trigonal Ge₂Si in P3m1, under +4.5% of biaxial strain in the (0001) plane ({111} on the underlying cubic axes) / PBEsol / lattice parameter a: 4.138 Å / lattice parameter c: 9.498 Å
Ga4Al4SiGe3O20 in P1 / r²SCAN / harmonic mean of the directional hole effective masses: 2.700 m₀ / ΔE_mix vs. Pc GaAlGeO₅ and Pc GaAlSiO₅: 0.622 meV/atom